Calculations on lithium interstitial at the C-core 30-degree Shockley partial in silicon carbide (F-43m) (Burgers vector 1/6⟨112⟩, line along ⟨110⟩, glide plane (111), core structure: glide set, with its core atoms paired along the line, one defect per 12.3 Å of line) with r²SCAN yield a distance between Li and its closest neighboring atom at the core, charge +1 of 2.15 angstrom, a q_Löwdin(Li) at the dislocation core, defect charge q = +1 of 0.80 e, a lowest-energy site to core center distance (q = +1) of 0.7 angstrom and a percentage excess in Voronoi volume, in the pristine core, at its preferred site in charge state +1 of 1.6 %.